First-principles data

With DFT (r2SCAN), we obtain for Sr3Ga3Ge2SbO14 [P321] a distance to the next valence band of 0.00 eV.